In-Zn-O in the amorphous phase (In:Zn at. ratio 1:1), O atom (neighbours In at 2.11 Å (which has 4 O), In at 2.17 Å (5 O), In at 2.21 Å (6 O), In at 2.53 Å (4 O); 3.21 Å from the defect) at an O vacancy (charge +1; the missing O was bonded to 3 In and 1 Zn; nearest metals In at 2.1 Å, In at 2.5 Å, Zn at 2.6 Å, In at 2.9 Å and Zn at 3.4 Å) by HSE06 on r²SCAN geometries (remark: not checked against measurements; a learned potential made the glass; it may ionize in a larger cell; this form is never the stable one in HSE06) -> ¹⁷O a_iso -110 MHz, ¹⁷O hyperfine principal value (smallest in magnitude) -97.0 MHz, principal ¹⁷O HFCC (middle in magnitude) -98.0 MHz, ¹⁷O HFC tensor principal value of greatest magnitude -133 MHz
ZnInGaO4 [R3m], P on O's site, ordered model, (3 Ga + 1 Zn)-coordinated O site, charge +1, P relaxed off the site, no free-carrier scattering, 1e20 defects/cm³, averaged over directions by r²SCAN + T-matrix and Boltzmann transport (remark: this method missed its lab check on dopants that give free carriers; the defect's scattering is probably a little low; the real, disordered material conducts heat much less well) -> k_L (T = 200 K) 29.4 W/m-K, k_L (T = 400 K) 14.0 W/m-K, k_L (T = 600 K) 9.37 W/m-K
gas-phase ion-pair formation e⁻ + ZnEt(OMe) → ZnEt⁺ + OCH3⁻ + e⁻ by ωB97M-V//ωB97X-D3(BJ) (remark: not checked against measurements) -> thermodynamic threshold energy at 0 K 9.12 eV
amorphous silicon nitride with 20 at.% incorporated H (SiN:H, simulated as Si44N62H26), one CO molecule, at rest in the lowest-energy site of one cell, centered 2.99 Å from the nearest atom of the pristine glass, shortest contact C–H 2.55 Å by r²SCAN+rVV10 (remark: the glass is a bond-switching model; for the intact gas, which may also react with the glass) -> highest harmonic vibrational wavenumber of the guest in the rigid glass 2180 1/cm, 2nd highest harmonic frequency of the guest (host atoms fixed) 150 1/cm, ω_harm of the guest (3rd highest mode, fixed host) 110 1/cm, ω_harm of the guest (4th highest mode, fixed host) 60 1/cm, ω_harm of the guest (5th highest mode, fixed host) 50 1/cm, ω_harm of the guest (6th highest mode, fixed host) 40 1/cm
nickel disilicide [No. 225], off-center O on the Ni site by RPBE + defect scattering theory (remark: not checked against measurements; the real crystal may never be dilute in its defects) -> dρ_0/dc (c → 0) 27.7 μΩ cm per at.%
gaseous As(NH2), name: amidoarsenic by binary-encounter-Bethe (BEB) theory on Hartree-Fock orbitals with an ωB97M-V threshold (remark: not checked against measurements; a ground state's spin is unsure) -> total cross section for ionization by electron impact at 8 eV 0.0334 Å², total cross section for ionization by electron impact at 10 eV 0.412 Å², total cross section for ionization by electron impact at 12 eV 0.969 Å², total cross section for ionization by electron impact at 15 eV 1.96 Å², total cross section for ionization by electron impact at 20 eV 3.40 Å², total cross section for ionization by electron impact at 30 eV 5.29 Å²
SiH(NMe2)3 adsorbed on 4H-SiC(0001), with one OH on each top Si atom, coverage 1.02 per nm², intact by RPBE-D3//r²SCAN+rVV10 (remark: not checked against measurements; an idealized termination) -> binding energy to the surface (negative if bound) -0.57 eV
H2O2(ads) on bare monoclinic-phase ZrO2(-111), undissociated, 0.75 molecules/nm² by ωB97M-V//r²SCAN+rVV10 (remark: at best metastable, as a reacted form is lower in r2SCAN+rVV10) -> binding energy to the surface (negative if bound) -1.41 eV
gaseous FeBr(CO)2⁺, quintet, cation of: bromodicarbonyliron by ωB97X-D3(BJ) -> r(Fe-Br) 2.223 angstrom, distance between the central Fe atom and a coordinating C atom 2.131 angstrom, ∠Br–Fe–C 113 deg, θ_C-Fe-C 134 deg
nickel monoaluminide [No. 221], off-center N on the Ni site by RPBE (remark: not checked against measurements) -> E_f − E_f,min for N sites, Ni-rich limit bounded by zero native defect formation energy 0.00 eV, E_f − E_f,min for N sites, Al-rich limit bounded by zero native defect formation energy 0.00 eV, relative formation energy of N (most stable site = 0) at chemical potentials midway between the two limits 0.00 eV
clean β-Ga2O3(010) surface, C atom (in C2H3O2; bonded to 3 H and C) of reacted acetic acid (split into C2H3O2 (on Ga) and H (on O)), surface coverage 0.73 nm⁻² by HSE06 ΔSCF on r²SCAN+rVV10 geometries (remark: not checked against measurements; the surface is metastable, as it has a lower form; other products may be lower) -> C 1s core-level shift (CLS) from the line of C with bonds to 3 H and to C in gas-phase AcOH 0.04 eV
one extra H2O molecule (intact or dissociated into two OH groups) in amorphous In-Ga-Zn-O (In:Ga:Zn = 3:1:1), at a site beside a void where it rests at charge 0 as two hydroxyls, with O bonded to Zn at 2.05 Å, In at 2.10 Å, In at 2.53 Å, and O bonded to In at 2.19 Å, In at 2.22 Å, In at 2.33 Å, Fermi level at the conduction band minimum, against water vapour by r²SCAN (remark: a learned potential made the glass; not checked against measurements, and a related check on crystals missed; without dispersion; one site in one model) -> E_form, charge state 0 -0.99 eV
hydrogenated amorphous silicon carbonitride (SiCN:H) with 39% H (modelled as Si36N22C28H54), reaction Si-C + H2O → Si-OH + H-C of one molecule with one Si-C bond, lowest found in a search over such bonds by r²SCAN on r²SCAN+rVV10 geometries (remark: barely checked against measurements; the glass is a bond-switching model; probably about 0.2 eV too low, to judge by coupled cluster on molecules) -> transition-state energy relative to the gas-phase molecule and pristine glass 0.69 eV
gas-phase reaction TaBr4 → TaBr3 + Br by ωB97M(2)//PBE0-D3(BJ) (remark: not checked against measurements; a ground state's spin is unsure) -> ΔH_rxn at 298 K 372.5 kJ mol⁻¹
ZrSiO4 [I41/amd], Ir on Zr's site by r²SCAN with HSE06 band edges -> zero-phonon line for electron capture in charge state 0 3.74 eV, reorganization energy for electron capture by the q = 0 defect 0.76 eV, mean energy of the phonons coupled to electron capture by a center of charge 0 95 meV, lower bound on the Huang–Rhys factor S for electron capture in charge state 0 8.0, configuration-coordinate crossing-point barrier for electron capture by the 0 charge state 2.91 eV, PL FWHM (300 K, electron capture, initial charge 0) 0.65 eV
amorphous indium gallium zinc oxide with an atomic ratio of In:Ga:Zn = 1:1:2, O atom (bonded to 1 In and 3 Zn; 2.58 Å from the defect) at an O vacancy holding two H (charge 0; as two H on metals; the missing O was bonded to 2 In and 2 Zn; nearest metals Zn at 2.1 Å, Zn at 2.2 Å, In at 2.2 Å, In at 2.5 Å and Zn at 3.5 Å) by r²SCAN (remark: such values missed their lab check; a learned potential made the glass) -> C_Q(¹⁷O) 0.80 MHz, quadrupolar asymmetry parameter η_Q 0.57